Calculated properties

Task: estimate the G0W0 from HSE06 result for tetragonal CuN$_{3}$ (I4$_{1}$/a, tetragonal) (on the r2SCAN structure).
Answer: theoretical direct band gap 3.41 eV
Experimentally, it has a band gap of 4.17 eV.

Q: What does r2SCAN+rVV10 shifted to the HSE06 gap give for C32H30Si2 (P-1)?
A: The direct absorption onset at α = 10 μm⁻¹ is 1.66 eV.